Computed values

hybrid DFT (HSE06) run on GePtTi in P63mc finished: V/N = 16.1 Å^3/atom
DFT (PBEsol) run on Ca4F4OS in C2/m finished: V/N = 15.3 Å^3/atom
hybrid DFT (HSE06) run on Ge6LaPt2Sr in Amm2 finished: calculated E_gap = 0.00 eV
DFT (PBEsol) run on AlCMo2 in R-3m finished: minimum optical phonon frequency ω_min at the Γ point (imaginary modes negative) = 143.0 1/cm
hybrid DFT (HSE06) run on CuPd2Sn4 in R-3m finished: calculated E_gap = 0.00 eV
hybrid DFT (HSE06) run on CaMnO8Se2 in C2/m finished: V/N = 14.4 Å^3/atom
PET-OMat-S (machine-learned potential) run on FeV2 in P-3m1 finished: minimum optical phonon frequency ω_min at the Γ point (imaginary modes negative) = 228.3 1/cm
EAM (force field) run on Co4NiPt in P6/mmm (remark: without LO-TO splitting) finished: ω_max(Γ) = 316 1/cm
HSE12 run on CNNb4P2 in P-3m1 finished: calculated E_gap = 0.00 eV
PBEsol+D3(BJ)-ATM run on LiN9Na2 in C2/m finished: static dielectric constant ε_0 = 6.9
GFN1-xTB (tight binding) run on C4Si3Ti in Amm2, +1% (001) biaxial strain finished: V/N = 11.4 Å^3/atom
AM05 run on MgCd2S2Te in P3m1, at 6 GPa finished: calculated E_g^dir = 0.263 eV